Calculated properties

At the HSE06 ΔSCF on r²SCAN geometries level, a Zn atom (neighbours O at 1.88, 1.93, 1.99 and 2.11 Å; nearest metal Ga at 3.14 Å; 2.43 Å from the defect) at interstitial H (charge +1; as a hydroxyl; nearest metals Zn at 2.4 Å, In at 2.5 Å, Zn at 2.7 Å, In at 2.8 Å and Ga at 2.8 Å) in amorphous In-Ga-Zn oxide (In:Ga:Zn = 3:1:2) (remark: not checked against measurements; a learned potential made the glass; without the cell's charged background, about 0.2 eV higher per unit of positive charge) shows a XPS chemical shift ΔEb of the Zn 2p level relative to its mean in the defect-free film of 0.44 eV.
At the r²SCAN ΔSCF level, a Zn atom (neighbours O at 1.92, 2.09 and 2.13 Å; H at 1.54 Å; nearest metal Zn at 3.04 Å; 1.54 Å from the defect) at an O vacancy with one H 3.6 Å away (charge -1; as H on metal; the missing O was bonded to 1 In, 2 Ga and 1 Zn; the metals nearest to the vacant site are Ga at 1.3 Å, In at 1.7 Å, Zn at 2.7 Å, Ga at 3.1 Å and Zn at 3.3 Å) in amorphous InGaZnO_x (In/Ga/Zn molar ratio 2/1/3) (remark: not checked against measurements; a learned potential made the glass; metals trap two of the electrons, and in HSE06 such forms are almost never as stable as charge +1; without the cell's charged background, about 0.2 eV higher per unit of positive charge) shows a XPS chemical shift ΔEb of the Zn 2p level relative to its mean in the defect-free film of -0.06 eV.
According to LAK ΔSCF on r²SCAN geometries, a Zn atom (with a share of the trapped electrons; neighbours O at 1.98, 2.00 and 2.04 Å; nearest metal In at 2.58 Å; 2.99 Å from the defect) at interstitial H (charge -1; as a hydroxyl; nearest metals In at 2.5 Å, In at 2.6 Å, In at 2.6 Å, Ga at 2.7 Å and Zn at 3.0 Å) in amorphous InGaZnO_x (In/Ga/Zn molar ratio 5/1/3) (remark: not checked against measurements; a learned potential made the glass; it may ionize in a larger cell; metals trap two of the electrons, and in HSE06 such forms are almost never as stable as charge +1; without the cell's charged background, about 0.2 eV higher per unit of positive charge) has a XPS chemical shift ΔEb of the Zn 2p level relative to its mean in the defect-free film of -0.18 eV.
At the PBEsol ΔSCF on r²SCAN geometries level, Si on Al's site next to Zn on Al's site in alpha-Al2O3 (space group R-3c) (charge 0, atom: Zn with 6 O at 1.91 to 2.25 Å, part of the defect) (remark: such values missed their lab check, which had only other elements) shows a Zn 2p core-level binding energy shift relative to substitutional Zn on the Al site in charge state -1 of 0.59 eV.